Relaxed structures from a DFT study of randomly placed In atoms on W sites in W (Im-3m); 12.0 per 100 lattice sites

They can include metastable forms, forms that only their symmetry keeps from distorting, and reference structures, such as a clean host or a free molecule. Many lattices were held, and may come from another functional. Learned potentials proposed many of the starting structures, and made any amorphous part.

A periodic cell (24 In and 176 W atoms), relaxed in PBEsol with the lattice free:
200
Lattice="-3.1787 -6.3521 -12.7022 3.1764 -12.6974 6.3484 -14.3052 -1.5887 4.7639" pbc="T T T"
W -3.248 -6.393 -12.626
W -4.797 -7.929 -11.125
W -3.238 -9.535 -9.55
W -6.365 -9.505 -9.505
W -6.384 -6.341 -9.514
W -3.299 -6.341 -9.493
W -1.637 -11.07 -7.987
W -11.152 -7.901 -7.965
W -7.892 -7.885 -7.971
In -1.666 -14.307 -7.949
W -7.846 -11.097 -7.931
W -4.785 -11.111 -7.927
W -14.214 -8.01 -7.919
W -4.765 -7.954 -7.948
In -1.639 -7.926 -7.922
W -4.806 -4.776 -7.938
In -12.688 -12.669 -6.367
W -9.56 -12.698 -6.382
In -9.515 -9.518 -6.351
W -12.709 -6.376 -6.357
W -6.371 -6.349 -6.355
W -3.221 -15.951 -6.264
W -6.415 -15.91 -6.301
W -6.39 -12.653 -6.316
W -3.246 -12.622 -6.27
W -15.891 -9.491 -6.307
W -12.664 -9.546 -6.341
W -6.398 -9.509 -6.336
W -3.268 -9.541 -6.318
W -9.539 -6.384 -6.348
W -3.242 -6.277 -6.285
W -1.702 -14.353 -4.778
W -4.794 -14.29 -4.762
W -14.319 -11.094 -4.76
W -1.705 -11.104 -4.774
W -4.818 -7.968 -4.805
W -1.593 -8.047 -4.772
W -7.916 -4.812 -4.807
W -4.818 -4.744 -4.805
W -1.597 -4.679 -4.8
W -7.814 -17.52 -4.714
W -4.751 -17.471 -4.736
W -1.593 -17.471 -4.735
W -14.298 -14.289 -4.736
W -11.12 -14.229 -4.699
W -7.862 -14.198 -4.737
W -11.097 -11.098 -4.664
W -7.907 -11.137 -4.711
W -4.797 -11.11 -4.747
W -14.194 -7.939 -4.736
W -11.131 -7.902 -4.726
W -7.919 -7.904 -4.714
W -15.951 -6.324 -3.25
W -6.356 -19.066 -3.175
W -9.546 -19.045 -3.2
W -12.658 -15.954 -3.197
W -3.228 -15.885 -3.153
W -12.67 -12.698 -3.236
W -9.502 -12.719 -3.161
W -6.339 -12.698 -3.156
In 0.002 -12.726 -3.192
W -0.094 -9.659 -3.169
W -12.66 -9.568 -3.187
W -9.51 -9.514 -3.195
W -6.369 -9.527 -3.161
W -3.223 -9.508 -3.177
In -3.166 -6.354 -3.173
W -12.654 -6.314 -3.192
W -9.49 -6.331 -3.158
W -6.336 -6.34 -3.173
W -6.399 -3.168 -3.179
W -3.25 -3.232 -3.212
In -9.495 -15.885 -3.149
W -6.372 -15.879 -3.139
W -0.08 -15.806 -3.129
W -3.213 -12.692 -3.144
W -4.774 -17.456 -1.587
W -1.701 -14.361 -1.593
In -14.272 -14.292 -1.58
W -4.79 -14.293 -1.608
W -14.334 -11.242 -1.604
W -11.06 -11.137 -1.61
W -7.934 -11.104 -1.582
W -4.786 -11.131 -1.599
W -1.694 -11.076 -1.613
W -4.85 -8.015 -1.598
W -1.469 -8.005 -1.569
In -14.309 -7.879 -1.604
W -11.069 -7.914 -1.628
W -7.951 -7.933 -1.599
W -14.296 -4.764 -1.589
W -11.152 -4.796 -1.556
W -7.912 -4.818 -1.572
W -4.856 -4.69 -1.6
W -1.488 -4.651 -1.586
In -1.63 -1.596 -1.601
W -11.056 -17.462 -1.496
W -7.889 -17.507 -1.543
W -14.372 -17.433 -1.5
W -11.162 -14.256 -1.539
W -7.892 -14.242 -1.545
W -9.518 -9.531 -0.053
W -12.614 -15.977 0.013
W -9.494 -15.875 -0.022
W -6.34 -15.893 0.015
W -3.195 -15.891 -0.013
W -0.014 -15.833 -0.017
W -9.499 -12.7 -0.009
W -6.349 -12.694 -0.008
W -3.2 -12.694 0.017
In 0.019 -12.703 -0.024
W -12.602 -12.619 -0.02
In -12.749 -9.581 -0.018
W -0.037 -9.615 0.018
W -6.369 -9.545 -0.009
W -3.195 -9.502 -0.025
W -6.335 -6.36 0.014
W -12.667 -6.304 0.028
W -9.5 -6.337 0.025
In -3.173 -6.338 -0.009
W -0.074 -6.32 0.012
W -9.526 -3.155 -0.035
W -6.362 -3.161 0.006
W 0.03 -3.194 0.045
In -12.716 -19.073 0.065
W -3.227 -3.209 0.051
W -7.961 -17.498 1.549
W -4.786 -14.29 1.472
W -7.984 -14.249 1.547
W -4.811 -11.096 1.525
W -1.611 -11.053 1.545
W -7.927 -8.024 1.486
W -11.131 -7.913 1.485
W -11.174 -4.718 1.544
W -7.943 -4.671 1.496
W -11.066 -17.439 1.637
W -1.586 -14.371 1.561
W -11.129 -14.317 1.579
W 1.631 -14.319 1.617
W -11.012 -11.187 1.571
W -7.922 -11.126 1.567
W -4.767 -8.027 1.57
W -1.545 -7.955 1.629
W -14.426 -7.845 1.562
W -14.257 -4.769 1.564
W -4.776 -4.664 1.574
W -1.546 -4.701 1.627
W -7.9 -1.614 1.646
W -4.765 -1.567 1.602
W -12.628 -12.667 3.111
W -9.492 -12.721 3.134
W -0.088 -12.697 3.108
W -3.219 -9.595 3.121
W -0.034 -9.63 3.111
In -12.762 -9.525 3.128
W -9.503 -9.457 3.105
In -9.579 -6.347 3.131
W -3.244 -6.314 3.108
W -0.033 -6.26 3.101
W -12.608 -15.947 3.175
W -9.488 -15.866 3.154
In -6.353 -15.866 3.171
W -6.325 -12.705 3.176
In -3.164 -12.732 3.157
W -6.353 -9.515 3.197
W -12.678 -6.339 3.192
In -6.336 -6.346 3.163
W -9.551 -3.188 3.154
W -6.346 -3.178 3.201
W -12.751 -3.147 3.188
W -11.147 -14.306 4.742
W -8.041 -11.103 4.654
W -4.723 -11.069 4.698
W -7.973 -7.995 4.703
In -1.626 -7.945 4.745
W -7.975 -4.67 4.709
W -4.694 -14.353 4.817
W -8.053 -14.293 4.75
W -1.514 -14.3 4.819
In -11.075 -11.097 4.801
W -1.546 -11.072 4.798
W 1.616 -11.115 4.781
W -11.212 -7.983 4.828
W -4.64 -7.916 4.783
W -11.209 -4.677 4.768
W -9.533 -15.865 6.329
In -6.357 -12.708 6.333
W -3.195 -12.713 6.349
In -6.331 -9.499 6.345
W -12.684 -12.692 6.414
W -9.468 -12.733 6.413
W -0.067 -12.681 6.397
W -12.743 -9.474 6.41
W -9.456 -9.454 6.372
W -12.681 -6.318 6.356
W -11.15 -14.306 7.853
W -11.159 -11.104 7.87
W -8.02 -11.083 7.93
W -7.938 -14.375 7.957
In -9.564 -12.716 9.553

A periodic cell (24 In and 176 W atoms), relaxed in PBEsol with the lattice free:
200
Lattice="0.0041 -6.3529 -12.7026 -12.709 -6.3456 3.1761 -6.3587 12.702 -6.3474" pbc="T T T"
In -7.916 4.724 -17.47
W -15.881 0.01 -15.871
W -6.278 3.115 -15.853
W -12.729 3.177 -15.875
W -12.733 0.018 -15.82
W -9.501 0.034 -15.85
W -9.558 3.133 -15.811
W -6.322 6.373 -15.842
W -7.935 4.748 -14.404
W -17.521 -1.553 -14.334
W -11.132 -1.595 -14.298
W -14.279 -1.55 -14.323
W -7.98 -1.546 -14.26
W -4.722 -1.547 -14.262
W -7.9 1.549 -14.311
W -17.501 1.556 -14.264
W -11.157 1.559 -14.313
W -4.795 1.552 -14.277
W -11.161 4.808 -14.312
W -14.275 1.557 -14.245
W -12.746 -6.305 -12.679
W -9.496 -6.308 -12.671
In -6.291 -6.319 -12.706
In -15.873 -3.175 -12.716
W -12.744 -3.157 -12.709
W -6.36 -3.174 -12.722
W -3.136 -3.167 -12.735
W -9.575 -3.149 -12.676
W -15.876 -0.019 -12.712
W -12.715 0.001 -12.699
W -9.532 0.032 -12.714
W -6.352 0.006 -12.716
W -3.207 -0.033 -12.745
W -15.877 3.17 -12.728
W -12.703 3.164 -12.726
In -9.526 3.182 -12.702
W -6.391 3.197 -12.692
In -6.371 6.354 -12.69
W -9.464 6.25 -12.649
W -11.16 -4.768 -11.152
W -11.148 -1.545 -11.178
W -7.972 -1.512 -11.189
W -4.735 -1.534 -11.163
W -4.675 -7.991 -11.078
W -14.311 -7.942 -11.099
W -11.215 -7.861 -11.104
W -14.275 -4.799 -11.066
W -8.013 -4.774 -11.144
W -1.557 -4.766 -11.143
W -4.647 -4.737 -11.102
W -17.477 -1.57 -11.124
W -1.587 -1.587 -11.118
W -14.261 -1.54 -11.073
W -17.455 1.627 -11.148
W -14.319 1.584 -11.128
W -11.169 1.552 -11.094
W -7.886 1.561 -11.094
W -4.736 1.595 -11.14
W -14.337 4.731 -11.095
W -4.71 4.727 -11.066
W -11.164 4.772 -11.052
W -7.955 7.969 -11.057
W -7.871 -7.894 -11.046
W -7.913 4.748 -11.021
W -3.125 -3.22 -9.674
W -12.692 -6.397 -9.569
W -6.388 -6.384 -9.6
W -3.153 -6.365 -9.552
W -15.988 -3.168 -9.645
W -12.597 -3.167 -9.617
In -6.396 -3.159 -9.561
W -15.957 0.04 -9.571
W -12.696 0.032 -9.568
W -6.398 0.04 -9.58
W -3.251 0.039 -9.568
W -15.914 3.145 -9.569
W -12.739 3.09 -9.632
W -9.502 3.131 -9.584
W -12.705 6.428 -9.61
W -12.688 -9.524 -9.525
In -9.544 -9.532 -9.52
W -9.555 -6.363 -9.501
In -9.574 -3.161 -9.501
W -9.566 -0.012 -9.538
W -19.012 3.127 -9.483
W -6.351 3.173 -9.511
W -6.327 6.349 -9.528
W -9.481 6.382 -9.522
W -6.36 9.529 -9.515
W -3.257 3.193 -9.443
In -14.293 -4.732 -7.958
W -1.616 -4.695 -7.98
In -14.315 -1.589 -7.964
W -7.96 1.625 -7.963
W -4.727 1.643 -7.992
In -11.169 4.715 -7.982
W -7.891 4.736 -7.959
W -11.076 7.916 -7.95
W -7.867 7.971 -7.964
W -11.16 -7.918 -7.902
W -7.918 -7.93 -7.886
W -7.956 -4.861 -7.889
W -11.183 -4.808 -7.903
In -4.702 -4.807 -7.907
In -4.741 -1.589 -7.876
In -1.584 -1.595 -7.938
W -11.201 -1.517 -7.916
W -8.017 -1.497 -7.903
W -17.441 1.62 -7.887
W -14.319 1.587 -7.947
W -11.134 1.613 -7.947
W -17.448 4.748 -7.923
In -14.309 4.763 -7.933
W -4.767 4.776 -7.924
W -12.671 -9.56 -6.397
W -9.527 -6.387 -6.354
W -6.374 -6.409 -6.356
W -9.582 -3.211 -6.413
W -9.572 0.054 -6.396
W -9.443 3.118 -6.376
W -6.356 6.344 -6.356
In -9.483 6.378 -6.352
W -9.553 9.469 -6.367
W -6.307 9.489 -6.387
W -12.649 -6.354 -6.347
W -6.424 -3.278 -6.272
W -12.659 -3.154 -6.268
W -15.909 0.034 -6.302
W -12.688 0.021 -6.322
In -6.338 0.085 -6.303
W -3.151 0.108 -6.255
W -12.779 3.051 -6.304
W -15.946 3.168 -6.295
W -6.304 3.175 -6.337
W -3.149 3.21 -6.336
W -15.935 6.396 -6.302
W -12.742 6.487 -6.284
W -3.111 -3.223 -6.209
W -11.145 -7.955 -4.753
W -7.955 -4.862 -4.832
W -14.289 -4.773 -4.773
W -11.147 -4.81 -4.792
W -4.724 -4.814 -4.812
W -14.314 -1.578 -4.777
W -1.54 -1.581 -4.753
W -11.178 -1.514 -4.798
In -7.99 -1.538 -4.759
W -17.452 1.591 -4.751
W -14.326 1.583 -4.761
W -8.061 1.622 -4.761
W -4.654 1.613 -4.777
W -17.464 4.739 -4.761
W -14.296 4.735 -4.765
W -7.942 4.789 -4.755
W -4.707 4.798 -4.803
W -4.786 7.895 -4.803
W -4.634 -1.58 -4.739
W -11.173 1.644 -4.747
In -11.16 4.724 -4.729
W -14.216 7.859 -4.727
W -11.136 7.969 -4.736
W -7.897 7.991 -4.72
W -9.582 -6.345 -3.218
In -9.571 -3.252 -3.172
W -12.733 -3.206 -3.199
W -3.172 -3.17 -3.152
W -15.901 0.007 -3.172
W -12.762 0.039 -3.206
W -3.124 0.001 -3.157
W -9.575 0.099 -3.183
In -6.339 3.168 -3.165
W -3.176 3.203 -3.181
W -6.339 6.306 -3.172
W -12.69 -6.337 -3.115
In -6.337 -3.189 -3.146
W -6.292 0.072 -3.09
W -12.754 3.147 -3.118
W -15.885 3.182 -3.147
W -9.494 3.188 -3.114
W -11.231 -4.849 -1.574
W -14.296 -4.748 -1.58
W -14.277 -1.587 -1.597
In -11.169 -1.553 -1.574
W -4.659 -1.595 -1.584
W -1.553 -1.588 -1.584
W -7.999 -1.438 -1.618
W -14.281 1.555 -1.612
W -11.153 1.597 -1.574
W -8.047 1.631 -1.564
W -4.648 1.612 -1.593
W -1.585 1.592 -1.594
W -7.913 -4.897 -1.536
W -12.717 -6.373 0.009
W -12.772 -3.203 0.041
In -9.494 -3.201 0.046
W -6.366 -3.107 -0.025
W -15.888 0.013 -0.008
W -3.197 0.019 -0.033
W -11.202 -4.848 1.6
W -12.682 -6.322 3.136

A periodic cell (24 In and 176 W atoms), relaxed in PBEsol with the lattice free:
200
Lattice="-0.003 12.7046 6.345 -0.0008 6.3625 -12.7105 -15.8754 0.0034 0.0007" pbc="T T T"
In -12.673 6.373 -12.695
W -3.136 6.379 -12.658
In -8.005 7.912 -11.123
W -4.671 7.886 -11.09
In -14.307 7.992 -11.115
W -1.556 7.953 -11.11
W -11.056 7.974 -11.044
W -3.14 9.488 -9.571
W -12.708 6.305 -9.518
W -9.518 6.297 -9.51
W -6.314 6.331 -9.476
W -3.161 6.356 -9.51
W -0.035 6.361 -9.507
W -12.711 9.625 -9.542
W -9.525 9.648 -9.532
In -6.376 9.555 -9.508
W -0.042 9.572 -9.498
In -9.567 12.716 -9.521
W -14.247 4.819 -7.957
W -1.625 4.812 -7.967
W -14.261 7.946 -7.967
W -11.13 11.022 -7.955
W -14.332 11.079 -7.98
W -1.622 11.141 -7.951
W -4.819 14.229 -7.996
W -14.301 14.291 -7.952
In -1.61 14.256 -7.966
W -11.101 4.785 -7.913
W -7.921 4.761 -7.919
W -4.77 4.774 -7.937
W -8.005 7.892 -7.893
W -4.739 7.92 -7.896
In -11.111 7.956 -7.936
W -1.572 7.964 -7.922
In -4.744 11.187 -7.928
In -7.91 14.331 -7.909
W -11.133 14.408 -7.936
W -7.93 11.146 -7.796
W -12.703 16.008 -6.467
W -6.378 3.222 -6.38
W -15.843 6.319 -6.391
W -3.218 6.322 -6.371
W -15.838 9.543 -6.397
W -3.18 9.524 -6.36
W -15.862 12.621 -6.387
W -9.554 12.625 -6.358
In -12.686 12.663 -6.383
W -0.021 15.982 -6.362
W -12.757 3.216 -6.305
W -9.511 3.208 -6.316
W -12.732 6.341 -6.309
W -9.496 6.32 -6.292
W -6.359 6.352 -6.341
W -9.485 9.533 -6.279
W -6.368 9.492 -6.317
W -12.737 9.561 -6.31
In -3.176 15.856 -6.299
W -9.528 15.973 -6.347
W -6.359 12.703 -6.243
W -3.17 12.71 -6.221
W -6.325 15.909 -6.242
W -4.8 4.718 -4.795
W -11.108 4.763 -4.754
W -7.952 4.785 -4.769
W -1.562 4.784 -4.785
W -14.301 7.949 -4.771
W -11.127 7.933 -4.78
W -4.827 7.964 -4.789
In -1.548 7.953 -4.771
W -4.77 11.119 -4.775
W -1.59 11.073 -4.762
W -7.964 14.32 -4.774
W -14.234 4.797 -4.728
W -7.956 7.941 -4.749
W -14.321 11.086 -4.728
W -11.072 11.058 -4.73
W -7.931 11.112 -4.717
W -1.524 14.233 -4.72
In -14.331 14.334 -4.749
In -11.088 14.331 -4.72
W -4.793 14.27 -4.686
W -14.335 17.444 -4.725
W -11.088 17.424 -4.741
W -7.94 17.506 -4.749
W -4.8 17.5 -4.705
W -1.578 17.512 -4.737
W -15.854 3.161 -3.21
W -12.693 3.189 -3.191
W -9.565 3.194 -3.193
W -3.122 3.247 -3.163
W -6.402 6.317 -3.233
In -3.169 6.344 -3.182
W -12.697 6.354 -3.173
W -9.544 6.355 -3.168
W -12.693 9.477 -3.159
W -9.541 9.495 -3.167
W -6.415 9.57 -3.2
W -3.159 9.644 -3.163
W -9.436 12.611 -3.166
W -6.342 12.725 -3.159
W -3.189 12.731 -3.158
W -6.343 15.885 -3.153
W -3.192 15.899 -3.186
W -12.753 15.998 -3.151
W -9.428 15.975 -3.157
W -6.427 3.203 -3.116
W -15.817 6.309 -3.147
W -15.808 9.549 -3.14
W -12.759 12.543 -3.138
W -0.045 12.67 -3.141
W -0.054 15.945 -3.111
W -14.322 1.642 -1.621
W -11.11 1.633 -1.645
W -8.048 1.555 -1.588
W -4.638 1.608 -1.587
W -1.565 1.617 -1.586
W -1.533 4.732 -1.57
W -14.267 4.782 -1.592
W -11.127 4.781 -1.613
W -8.001 4.797 -1.641
W -4.765 4.771 -1.601
W -14.247 7.94 -1.596
W -1.446 7.933 -1.592
W -11.112 7.95 -1.613
W -7.945 7.95 -1.603
In -4.813 7.954 -1.61
W -14.272 11.096 -1.587
W -11.116 11.114 -1.578
W -7.962 11.114 -1.596
W -4.816 11.17 -1.642
W -1.54 11.165 -1.629
W -14.232 14.25 -1.64
In -11.126 14.3 -1.598
W -7.975 14.293 -1.608
W -4.788 14.319 -1.572
W -1.625 14.262 -1.623
W -12.662 3.218 -0.074
W -9.557 3.226 -0.064
W -3.144 12.673 -0.057
W -3.107 15.906 -0.065
In -6.341 3.163 -0.039
W -3.174 3.163 -0.016
W -0.04 3.217 -0.047
W -6.39 6.313 -0.037
W -3.127 6.293 -0.021
W -15.837 6.351 -0.018
W -12.701 6.361 -0.013
W -9.565 6.375 -0.003
W -12.707 9.522 -0.016
W -9.547 9.531 -0.03
In -3.128 9.542 -0.035
W -15.856 9.554 0.013
W -6.412 9.56 0.007
W -15.865 12.749 -0.01
W -12.728 12.667 0.038
W -9.52 12.666 0.026
W -6.413 12.702 -0.048
In -15.851 15.876 -0.036
W -11.172 4.755 1.535
W -8.015 4.811 1.507
W -14.249 7.891 1.543
W -4.813 7.93 1.548
W -11.149 7.981 1.534
W -7.936 7.983 1.529
W -14.234 11.165 1.545
W -1.546 11.21 1.537
W -11.123 14.29 1.543
W -7.999 14.362 1.535
W -14.297 4.735 1.567
W -1.569 4.741 1.577
W -4.686 4.817 1.579
W -1.572 7.834 1.561
W -11.12 11.12 1.571
W -7.975 11.115 1.552
W -4.76 11.149 1.559
W -14.258 14.273 1.606
In -4.746 14.337 1.553
W -1.623 14.295 1.608
W -6.356 6.362 3.047
W -3.173 9.527 2.98
W -15.81 6.315 3.111
W -3.16 6.327 3.065
W -6.377 9.514 3.066
In -0.004 9.542 3.121
W -12.742 9.552 3.124
W -9.585 9.562 3.11
W -15.855 12.713 3.149
W -12.671 6.369 3.168
W -12.684 12.725 3.174
W -9.526 12.714 3.155
In -6.395 12.746 3.175
W -3.097 12.757 3.166
W -14.294 11.146 4.739
W -11.097 11.122 4.695
In -4.738 11.076 4.722
W -7.965 11.047 4.801
W -1.593 11.222 4.757
W -9.61 12.678 6.307
W -6.354 12.711 6.326
W -0.034 12.709 6.279
